Simulation summary

zinc-blende AlAs (space group F-43m), O on As's site next to Si on Al's site, charge +1, C3v symmetry, local vibrational mode: the 5th highest of 5, 2-fold degenerate, in a phonon gap by r2SCAN -> fraction of the mode's kinetic energy on an Al atom 1.92 Å from the defect's O (largest fraction among 3 such atoms) 0.15, mode kinetic energy fraction on Al at 1.92 Å from the defect O atom (2nd highest value among 3 such neighbors) 0.14, mode kinetic energy fraction on Al at 1.92 Å from the defect O atom (3rd highest value among 3 such neighbors) 0.14, kinetic energy distribution (KED) fraction for the O atom in the defect 0.12, mode kinetic energy fraction on the top contributor of 5 nearby As atoms 0.05, fraction of the mode's kinetic energy on a nearby As atom (2nd largest contribution among 5 such atoms) 0.05
a-InGaZnO (In:Ga:Zn = 3:1:2), O atom (bonded to 2 In and 1 Zn; to 2 In and 2 Zn without the defect; 1.65 Å from the defect) at an O vacancy holding two H (charge +2; as one H on metal and a hydroxyl; the missing O was bonded to 2 In and 1 Ga; nearest metals In at 2.1 Å, In at 2.4 Å, Ga at 2.4 Å, Ga at 3.2 Å and Zn at 3.5 Å) by HSE06 on r2SCAN geometries (remark: such values missed their lab check; a learned potential made the glass; the sign means little, as η is near 1) -> NQCC C_Q for ¹⁷O 4.33 MHz
surface reaction Mo(NH₂)I(ads) → Mo(NH₂)(ads) + I(ads) on the Mo/N-terminated (001) plane of β-Mo₂N by harmonic transition-state theory on r2SCAN+rVV10//rev-vdW-DF2 (remark: the same calculation in rev-vdW-DF2 missed its lab check on barriers) -> log10(k_rev/s⁻¹) at 300 °C, per site at unit coverages 10.6
monoclinic HfO₂, point defect Wᵢ, charge -3, spin 1/2, about C1 symmetry, nucleus: Hf with 7 O at 2.05 to 2.24 Å, 4.4 Å from the atom with the most spin by DD-PBE0 on HSE06 geometries (remark: hardly checked against measurements for such a metal; this charge is never the stable one; the isotropic part lacks core polarization) -> isotropic hyperfine coupling constant of ¹⁷⁷Hf 12.2 MHz, axial part (A∥ − A_iso)/2 of the ¹⁷⁷Hf hyperfine tensor 0.72 MHz
Ga2 Mg5 (space group Ibam), r2SCAN structure, axes c < a < b by LAK -> a-axis ρ₀λ figure of merit in the constant-mean-free-path approximation 15.5 ×10⁻¹⁶ Ω m², product of bulk resistivity and electron mean free path for current along b, with constant mean free path 14.3 ×10⁻¹⁶ Ω m², ρ₀λ product along c (constant mean free path approximation) 15.1 ×10⁻¹⁶ Ω m², ρλ product (constant mean free path, from the direction-averaged conductivity) 15.0 ×10⁻¹⁶ Ω m²
P at the Σ13 (510)[001] symmetric tilt grain boundary in bcc Mo, most stable site, one solute atom per 0.76 nm² by r2SCAN -> d_min(P-Mo) at the P solute 2.43 Å, Bader charge of solute P -1.29 e, V_Voronoi of the P solute 12.3 Å3
clean W(110), tetrakis(dimethylamido)hafnium adsorbed on a full inhibitor layer of 3-hexyne (bound by hexyne → C6H9* + ½ H2; 3.4 per nm²), less one molecule per cell,, 1.48 nm² cell by r2SCAN+rVV10 -> minimum interatomic distance between H of the adsorbed molecule and W of the substrate surface 3.13 Å, z-position of the precursor Hf relative to the top heavy atom of the undisturbed layer 2.3 Å, q_Bader of the adsorbed molecule 0.00 e
Zn solute at the (112̄2)[11̄00] STGB in hcp Ru, 1.06 solute atoms per nm² by PBEsol (remark: the same calculation in r2SCAN missed its lab check) -> E_seg at the most stable site (reference: most stable site in bulk Ru, negative = bound) -0.36 eV
amorphous SiO₂ surface carrying 4.1 × 10¹⁴ OH/cm², band of the rock of CH2 bonded to C and N (mixed with the rock of CH3 bonded to C; the lower in wavenumber of 2 such; 3 modes per cell) at the reacting site before the step O-H* + O-Hf(NEtMe)3* → (O)2Hf(NEtMe)2* + HNEtMe (earlier: Hf(NEtMe)4 binds at O-H and loses NEtMe as HNEtMe), 1.5 nm² cell by r2SCAN+rVV10 (remark: one small patch, and a learned potential made the glass) -> fraction of the band's vibrational character from the assigned motion 46 %
one Li atom on a free-standing 1H-WS₂ monolayer with a top-bottom S vacancy pair at the closest possible separation by r2SCAN+rVV10 (remark: this method missed its lab check; the path crosses beside the opening) -> saddle-point energy for passing through, measured from the free-atom limit 2.72 eV, ETS for penetration vs. bulk Li 4.34 eV, energy difference between the penetration transition state and an adatom on the pristine sheet, positive if the transition state is higher 4.17 eV
*SiFN(CH₃)₂ → *SiN(CH₃)₂ + *F on the Ni/Si-terminated NiSi(111) facet by harmonic transition-state theory on rev-vdW-DF2 (remark: this method missed its lab check on barriers) -> log10(k_rev/s⁻¹) at 300 °C, per site at unit coverages 3.0
clean Cu(111), ordered monolayer of the thiol C2H6S (R-SH → RS* + ½ H2, R = ethyl) by BEEF-vdW on rev-vdW-DF2 geometries (remark: not checked against measurements; without the metal adatoms that real thiolates bind; a small difference, which magnifies errors) -> differential reaction energy per molecule from 3.64 to 4.55 molecules/nm² (negative = favorable) -0.9 eV, differential reaction energy per molecule from 4.55 to 5.21 molecules/nm² (negative = favorable) -0.5 eV
water-solvated cation C₉H₈NO⁺, singlet, protonated at phenolic O and ring N; ligand, in any protonation state: 8-hydroxyquinolinate by ωB97M-V/SMD//B3LYP-D4 with 12 explicit outer waters -> mean net charge of the outer water shell from IAO population analysis 0.16 e
single Rh adatom on Rh(111) with 1.5% in-plane biaxial compression by RPBE (remark: the same calculation in r2SCAN+rVV10 missed its lab check on metal adatoms) -> E_ads (vs. isolated atom, negative = bound) -3.655 eV
one Li atom on free-standing monolayer h-BN with a four-atom hole (one B and its three neighbours), where it lands, in a periodic sheet of 68 atoms by r2SCAN+rVV10 -> HOMO energy relative to the vacuum level on the atom's side -2.83 eV, LUMO energy referenced to vacuum at the atom-bearing face -2.34 eV
the reaction AlH(CH3)2Cl* + Ti(CH3)Cl2* → Al(CH3)2Cl* + TiH(CH3)Cl2* on Al-terminated γ-TiAl(110) by r2SCAN+rVV10//rev-vdW-DF2 (remark: this method puts whole depositions too far uphill; a bond is so stretched that an adsorbate may be little more than its pieces; the energy of spin polarization is rev-vdW-DF2's; the slab's lower magnetic state isn't used) -> energy of reaction with all species adsorbed separately -0.48 eV